Calculated properties

compound & space group & case & method & remark & result & measured \\
\hline
cassiterite (SnO2) & - & N_{i} center & G₀W₀@r2SCAN + r2SCAN relaxation energies & a lower state may be missing; a charge may not be stable; the host's gap may be too narrow; not converged with the cell's size; not checked against measurements & transition level above valence band (+2/+1) 1.30 eV; transition level above valence band (+1/0) 1.61 eV & - \\
free-standing 2H-MoSe2 monolayer with an adsorbed C atom & - & - & hybrid DFT (HSE06) & the same atoms are lower as another defect; such values missed their lab check & transition level above valence band (+2/+1) -0.18 eV; transition level below conduction band (+2/+1) 2.15 eV; transition level relative to the vacuum level (+2/+1) -5.90 eV; transition level above valence band (+1/0) 0.67 eV; transition level below conduction band (+1/0) 1.31 eV; transition level relative to the vacuum level (+1/0) -5.06 eV & - \\
3R-MoS2 & - & B_{i} center & r2SCAN+rVV10 with HSE06 band edges & a lower state may be missing; a charge may not be stable & transition level above valence band (+2/+1) 0.00 eV; transition level below conduction band (+2/+1) 1.43 eV; transition level above valence band (+1/0) 0.70 eV; transition level below conduction band (+1/0) 0.73 eV; transition level above valence band (0/-1) 0.71 eV; transition level below conduction band (0/-1) 0.72 eV & - \\
β-Si3N4 & P63/m & Al_{Si}-O_{i}, energetically preferred configuration in each charge state & DD-r2SCAN & not checked against measurements & transition level above valence band (+1/0) 0.60 eV; pressure coefficient of the transition level's height above the valence band (+1/0) -4 meV/GPa; pressure coefficient of the transition level's depth below the conduction band (+1/0) 19 meV/GPa & - \\
zinc-blende GaAs & F-43m & Pb on Ga's site & hybrid DFT (HSE06) & spin-orbit coupling matters here, and is left out; this method missed its lab check & transition level above valence band (+1/0) 1.34 eV; transition level below conduction band (+1/0) 0.02 eV & GaAs (F-43m): defect level below the conduction band 0.00577 eV (for Pb, donor), defect level below the conduction band 0.0058 eV (for Pb, donor) \\
rutile TiO2 & P42/mnm & Ag_{i} center & hybrid DFT (HSE06) & a lower state may be missing; less sure for a partly filled d or f shell; a charge may not be stable; the host's gap is unsure; the guest may have taken a host atom's site; this method missed its lab check & transition level above valence band (+3/+2) 1.33 eV; transition level below conduction band (+3/+2) 2.08 eV; transition level above valence band (+2/+1) 1.43 eV; transition level below conduction band (+2/+1) 1.98 eV & - \\
α-SnO & - & Mo_{i} center & hybrid DFT (HSE06) & an unsure finite-size correction; a lower state may be missing; less sure for a partly filled d or f shell; a charge may not be stable; this method missed its lab check & transition level above valence band (+2/+1) 0.04 eV; transition level below conduction band (+2/+1) 0.30 eV & - \\
trigonal YOF & - & C_{Y} center & hybrid DFT (HSE06) & the host's gap may be too narrow; this method missed its lab check & transition level above valence band (+1/-1) 4.61 eV; transition level below conduction band (+1/-1) 2.02 eV; transition level above valence band (-1/-3) 5.33 eV; transition level below conduction band (-1/-3) 1.30 eV & - \\